Simulation summary

monoclinic (P21/c) HfO2 with Y on 6.25% of the cation sites and P on 6.25% of the cation sites, stress-free, one quasi-random Hf28Y2P2O64 cell / r2SCAN+rVV10 (remark: not checked against measurements) / shortest cell edge in the pseudocubic setting: 5.146 angstrom / intermediate edge length of the pseudocubic cell: 5.150 angstrom / largest pseudocubic lattice parameter: 5.348 angstrom
monoclinic (P21/c) Hf0.75Zr0.25O2 with Al on 6.25% of the cation sites and compensating vacancies on 1.56% of the O sites, stress-free, one quasi-random Hf23Zr7Al2O63 cell / hybrid DFT (HSE06) (remark: not checked against measurements) / shortest cell edge in the pseudocubic setting: 5.127 angstrom / intermediate edge length of the pseudocubic cell: 5.142 angstrom / largest pseudocubic lattice parameter: 5.304 angstrom
vacancy-compensated Tb-doped HfO2 (monoclinic, P21/c) with 6.25% Tb on cation sites and 1.56% vacancies on O sites, stress-free, one quasi-random Hf30Tb2O63 cell / DFT (LDA) (remark: not checked against measurements) / shortest cell edge in the pseudocubic setting: 5.088 angstrom / intermediate edge length of the pseudocubic cell: 5.150 angstrom / largest pseudocubic lattice parameter: 5.246 angstrom
Gd:HfO2 in the antipolar Pbca phase, 6.25 cation% Gd, with compensating V_O on 1.56% of O sites, clamped to the polar phase's (001) plane at +3% biaxial strain, in its own lowest orientation, one quasi-random Hf30Gd2O63 cell / DFT-PBEsol (remark: not checked against measurements) / shortest cell edge in the pseudocubic setting: 4.907 angstrom / intermediate edge length of the pseudocubic cell: 5.187 angstrom / largest pseudocubic lattice parameter: 5.404 angstrom
HfO2 in the tetragonal P42/nmc phase with 9.38% gallium and 9.38% vanadium substitution on the cation sublattice, stress-free, one quasi-random Hf26Ga3V3O64 cell / DFT (LDA) (remark: not checked against measurements; the tetragonal cell is distorted, and is tetragonal only on average) / shortest cell edge in the pseudocubic setting: 4.968 angstrom / intermediate edge length of the pseudocubic cell: 4.984 angstrom / largest pseudocubic lattice parameter: 5.176 angstrom
Na-doped tetragonal (P42/nmc) Hf0.5Zr0.5O2 with Na on 6.25% of cation sites and compensating vacancies on 4.69% of O sites, stress-free, one quasi-random Hf15Zr15Na2O61 cell / DFT-PBEsol (remark: not checked against measurements; the tetragonal cell is distorted, and is tetragonal only on average) / shortest cell edge in the pseudocubic setting: 5.088 angstrom / intermediate edge length of the pseudocubic cell: 5.094 angstrom / largest pseudocubic lattice parameter: 5.108 angstrom
vacancy-compensated Li-doped HfO2 (monoclinic, P21/c) with 6.25% Li on cation sites and 4.69% vacancies on O sites, stress-free, one quasi-random Hf30Li2O61 cell / DFT (r2SCAN) (remark: not checked against measurements) / shortest cell edge in the pseudocubic setting: 5.123 angstrom / intermediate edge length of the pseudocubic cell: 5.150 angstrom / largest pseudocubic lattice parameter: 5.298 angstrom
HfO2:Er (Pca2₁, 6.25% cation-site substitution, 1.56% of O sites vacant for charge balance), clamped to the polar phase's (001) plane at 0% biaxial strain, in its own lowest orientation, one quasi-random Hf30Er2O63 cell / DFT (r2SCAN) (remark: not checked against measurements) / shortest cell edge in the pseudocubic setting: 5.044 angstrom / intermediate edge length of the pseudocubic cell: 5.087 angstrom / largest pseudocubic lattice parameter: 5.260 angstrom
antipolar orthorhombic (Pbca) Hf0.5Zr0.5O2 with La on 6.25% of the cation sites and P on 6.25% of the cation sites, stress-free, one quasi-random Hf14Zr14La2P2O64 cell / DFT (r2SCAN) (remark: not checked against measurements) / shortest cell edge in the pseudocubic setting: 5.125 angstrom / intermediate edge length of the pseudocubic cell: 5.139 angstrom / largest pseudocubic lattice parameter: 5.271 angstrom
polar orthorhombic (Pca21) HfO2 with Nd on 6.25% of the cation sites and compensating vacancies on 1.56% of the O sites, clamped to the polar phase's (111) plane at +2% biaxial strain, in its own lowest orientation, one quasi-random Hf30Nd2O63 cell / DFT (r2SCAN) (remark: not checked against measurements) / shortest cell edge in the pseudocubic setting: 5.100 angstrom / intermediate edge length of the pseudocubic cell: 5.129 angstrom / largest pseudocubic lattice parameter: 5.321 angstrom
Hf0.5Zr0.5O2 in the tetragonal P42/nmc phase with 6.25% aluminum and 6.25% tantalum substitution on the cation sublattice, clamped to the polar phase's (001) plane at 0% biaxial strain, in its own lowest orientation, one quasi-random Hf14Zr14Al2Ta2O64 cell / DFT (LDA) (remark: not checked against measurements; the tetragonal cell is distorted, and is tetragonal only on average) / shortest cell edge in the pseudocubic setting: 4.958 angstrom / intermediate edge length of the pseudocubic cell: 5.006 angstrom / largest pseudocubic lattice parameter: 5.193 angstrom
Cr:Hf0.5Zr0.5O2 in the antipolar Pbca phase, 18.8 cation% Cr, with compensating V_O on 4.69% of O sites, stress-free, one quasi-random Hf13Zr13Cr6O61 cell / r2SCAN+rVV10 (remark: not checked against measurements) / shortest cell edge in the pseudocubic setting: 4.985 angstrom / intermediate edge length of the pseudocubic cell: 5.044 angstrom / largest pseudocubic lattice parameter: 5.174 angstrom
polar orthorhombic (Pca21) ZrO2 with Ga on 6.25% of the cation sites and compensating vacancies on 1.56% of the O sites, clamped to the polar phase's (111) plane at +1% biaxial strain, in its own lowest orientation, one quasi-random Zr30Ga2O63 cell / DFT (LDA) (remark: not checked against measurements) / shortest cell edge in the pseudocubic setting: 5.020 angstrom / intermediate edge length of the pseudocubic cell: 5.035 angstrom / largest pseudocubic lattice parameter: 5.223 angstrom
strontium and niobium co-doped o-HfO2 (Pbcn), dopant contents 3.12% Sr and 6.25% Nb of cation sites, stress-free, one quasi-random Hf29Nb2SrO64 cell / r2SCAN+rVV10 (remark: not checked against measurements) / shortest cell edge in the pseudocubic setting: 4.919 angstrom / intermediate edge length of the pseudocubic cell: 5.201 angstrom / largest pseudocubic lattice parameter: 5.707 angstrom